r²SCAN+rVV10 run on NaLiAl2Se4 [C2221], (010) surface, 9.6 Å film finished: ionisation energy = 4.79 eV
PET-OMAD-S (machine-learned potential) run on molybdenum phosphide (MoP) [P6_3/mmc, #194], (11-20) slab, 12.9 Å film finished: surface formation energy = 1.98 J m-2
PBE run on BaSr2Ti3O9 [P-3m1, #164], Ru incorporated on the Ti sublattice (RuTi) (site 2 of 2), 1 in 6 (remark: doubtful: it includes the strain energy of another functional's geometry) finished: substitutional energy = 6.76 eV
PBE run on ordered PtGe0.5Si0.5(010) slab [P2_1/m, #11], 7.4 Å film finished: electronic density of states near the Fermi level (within about 0.2 eV) = 0.387 states/eV per atom
MACE-MPA-0 (machine-learned potential) run on ReWMo2P4As4 [P1, #1] finished: mean atomic volume = 15.7 A^3/atom
PBE run on Ti3WC2 [Ima2, #46], N incorporated on the C sublattice (NC) (next to 4 Ti and 2 W), 1 in 8 finished: electronic density of states near the Fermi level (within about 0.4 eV) = 0.664 states/eV per atom
HSE03 run on aluminum hydride (AlH3) [Pnnm, #58], (010) slab, 11.0 Å film finished: conduction band minimum below the vacuum level = 3.11 eV
r²SCAN run on ordered Hf0.8Ti0.2Se2 [C2/m, #12] finished: electronic density of states near the Fermi level (within about 0.4 eV) = 0.108 states/eV per atom
optB86b-vdW run on Mo3ReS8 [Cm, #8], isolated sheet, 1 layer (remark: doubtful: it includes the strain energy of another functional's geometry) finished: E_f = -0.82 eV per atom
PBE run on SnCO4 [I-4] finished: theoretical lowest direct bandgap = 3.226 eV
PBE run on HfZr3O8 [Immm], (001) surface, 10.4 Å film finished: surface formation energy = 1.01 J m-2
PBEsol run on Ti2InN [P63/mmc], C substituting for N, 1 in 8 finished: electronic density of states near the Fermi level (within about 0.4 eV) = 0.496 states/eV per atom
PBEsol run on InGaZnO4 [R3m], N substituting for O (next to 1 Ga and 3 In), 1 in 16 finished: theoretical maximum gap around the Fermi energy = 0.790 eV, theoretical energy gap between occupied and unoccupied states = 0.000 eV [experimental value: undoped InGaZnO4 (phase not stated): band gap = 3.4 eV]
PET-MAD-S 1.6 (machine-learned potential) run on Ti2NbAl5 [Pmm2, #25], neutral Ti vacancy (VTi) (next to 10 Al and 2 Ti), 32-atom cell, from the pure elements finished: E_form = 2.02 eV
PBEsol run on B11 ZrAg(100) slab [P4/nmm, #129], 6.9 Å film finished: work function = 3.58 eV
PBE+D3(BJ) run on ordered In0.5Ga0.5Se0.75Te0.25 [P3m1, #156], neutral Se vacancy (VSe) (site 2 of 3), under -3% of biaxial strain in the (0001) plane (on the ordered crystal's own axes), 32-atom cell, from the pure elements finished: E_form = 1.88 eV